Calculated properties

| Compound | Symmetry | Case | Theory | Remark | Isotropic hyperfine parameter a for ²⁷Al [MHz] | b(²⁷Al) = (A_∥ − A_iso)/2 [MHz] |
|---|---|---|---|---|---|---|
| wurtzite AlN | P63mc | Sc on Al's site next to Y on Al's site, charge -1, spin 1/2, about C1 symmetry, nucleus: Al with 4 N at 1.83 to 1.91 Å, 3.13 Å from the atom with the most spin | r²SCAN on HSE06 geometries | the isotropic part lacks core polarization | 20.6 | 0.91 |
| alpha-Al₂O₃ | - | Ta at an interstitial site (Taᵢ), charge +1, spin 1, about S6 symmetry, nucleus: Al with 6 O at 1.82 to 2.01 Å, 2.87 Å from the atom with the most spin, mean of 6 alike | r²SCAN on HSE06 geometries | the isotropic part lacks core polarization | 2.20 | 0.60 |